* HfTi₂N₃ in P3̄m1, No. 164: DFT-LDA DOS near EF (about ±0.4 eV) 0.375 states/eV per atom
* Zr4Co7Si6 in Im-3m, neutral Si-on-Co antisite (6-fold site), 34-atom cell: r²SCAN DOS near EF (about ±0.4 eV) 0.627 states/eV per atom
* P in Cmce, No. 64: r²SCAN DOS near EF (about ±0.4 eV) 0.053 states/eV per atom
* Ti₃Nb₂N₅ in I4/mmm, No. 139: r²SCAN DOS near EF (about ±0.4 eV) 0.393 states/eV per atom
* Hf₂TiMoSi₄ in Pm, No. 6, aluminum-for-silicon substitution (site 4 of 4), site fraction 1/16: GGA-PBE DOS near EF (about ±0.4 eV) 0.534 states/eV per atom
* SnP₃ in R3̄m, No. 166: r²SCAN DOS near EF (about ±0.4 eV) 0.207 states/eV per atom
* Ga₄Bi₃Sb in I4mm, No. 107, sulfur-for-bismuth substitution (site 2 of 2), site fraction 1/12: DFT-LDA DOS near EF (about ±0.4 eV) 0.332 states/eV per atom
* Nb₃CP₂ in R32, No. 155, neutral phosphorus vacancy, 24-site supercell: GGA-PBEsol (remark: doubtful) DOS near EF (about ±0.4 eV) 0.576 states/eV per atom
* ordered PdPtSi₀.₅Ge₁.₅ in Pm, No. 6: LAK DOS near EF (about ±0.4 eV) 0.249 states/eV per atom
* Zr₅Al₂C₃ in C2/m, No. 12: GGA-PBEsol DOS near EF (about ±0.4 eV) 0.353 states/eV per atom
* MoP in P3m1, No. 156, carbon-for-phosphorus substitution, site fraction 1/18: DFT-LDA DOS near EF (about ±0.4 eV) 0.402 states/eV per atom
* L12 Pt3In in Pm-3m, Ga substituting for In, 1 in 8: optB88-vdW DOS near EF (about ±0.4 eV) 0.654 states/eV per atom
* LiFeP in P4/nmm, No. 129, platinum-for-iron substitution, site fraction 1/8: GGA-PBEsol DOS near EF (about ±0.4 eV) 0.403 states/eV per atom
* Zr₂CoNiSi₄ in Pm, No. 6, hafnium-for-zirconium substitution (next to 2 Ni, 7 Si and 4 Zr), x_Hf = 12.5%: GGA-PBEsol DOS near EF (about ±0.4 eV) 0.405 states/eV per atom
* PtZnSn₂ in P3̄m1, No. 164: GGA-PBE DOS near EF (about ±0.4 eV) 0.430 states/eV per atom
* ordered Ta₀.₅Nb₀.₅C in P6̄m2, No. 187, phosphorus-for-carbon substitution (next to 3 Nb and 3 Ta), doped with 6.25% phosphorus and biaxially strained by +1.5% in the (0001) plane: BLYP DOS near EF (about ±0.4 eV) 0.694 states/eV per atom
* LiAc₄HgGe₂ in R3̄m, No. 166: GGA-PBEsol DOS near EF (about ±0.4 eV) 0.845 states/eV per atom
* Zr₂AlN MAX phase, oxygen-for-nitrogen substitution, x_O = 25%: r²SCAN DOS near EF (about ±0.4 eV) 0.400 states/eV per atom
* L21 TiNi₂In, hafnium-for-titanium substitution, x_Hf = 25%: TPSS DOS near EF (about ±0.4 eV) 0.753 states/eV per atom
* Ti₂ZrCN₂ in I4mm, No. 107, sulfur-for-nitrogen substitution (next to 2 Ti and 4 Zr), site fraction 1/10: DFT-LDA DOS near EF (about ±0.4 eV) 0.332 states/eV per atom
* TiCo₂Al in P4/mmm, No. 123: GGA-PBEsol DOS near EF (about ±0.4 eV) 0.712 states/eV per atom
* ordered NbWS₂.₅Se₁.₅ in P3m1, No. 156, phosphorus-for-sulfur substitution (site 1 of 5), site fraction 1/15: GFN1-xTB (tight binding) DOS near EF (about ±0.4 eV) 0.597 states/eV per atom
* Nb in Im-3m: PW91 (remark: doubtful) DOS near EF (about ±0.4 eV) 1.398 states/eV per atom
* ordered Co₂Hf₀.₅Zr₀.₅Si₁.₅Ge₀.₅ in Amm2, No. 38: GGA-PBE DOS near EF (about ±0.4 eV) 0.637 states/eV per atom, E_mix (ref. Co₄HfZrSi₄ and Co₄HfZrGe₄, both Cmmm) 1.955 meV atom⁻¹
* ZrTi₂N₃ in I4/mmm, No. 139, neutral zirconium vacancy, 30-site supercell: r²SCAN DOS near EF (about ±0.4 eV) 0.330 states/eV per atom
* ordered SnS₀.₅SeTe₀.₅ in P3m1, No. 156, bismuth-for-tellurium substitution, (0001) biaxial strain ε∥ = -1% (ordered-cell indexing), 1 of 4 sublattice sites: PBE+D3(BJ) DOS near EF (about ±0.4 eV) 0.338 states/eV per atom
* 1T-TaS₂, phosphorus-for-sulfur substitution, site fraction 1/18: DFT-LDA DOS near EF (about ±0.4 eV) 0.451 states/eV per atom
* Sn₂Si₄C₃Ge₃ in P3m1, No. 156, neutral antisite tin on the silicon sublattice (site 1 of 4), 36-site supercell: SCAN DOS near EF (about ±0.4 eV) 0.105 states/eV per atom
* Ru in Fm3̄m, No. 225, neutral nitrogen in an interstitial position, 27-site supercell: GGA-PBE DOS near EF (about ±0.4 eV) 0.960 states/eV per atom
* ordered PtGe₀.₂₅Si₀.₇₅ in Pm, No. 6, neutral platinum vacancy (site 3 of 4), 32-site supercell: GGA-PBE DOS near EF (about ±0.4 eV) 0.258 states/eV per atom
* TaNb₂WC₂ in P3m1, No. 156, neutral tantalum vacancy, 24-site supercell: GGA-PBE DOS near EF (about ±0.4 eV) 0.444 states/eV per atom
* CoPtNi₂Si₄ in P2₁/m, No. 11: WC DOS near EF (about ±0.4 eV) 0.306 states/eV per atom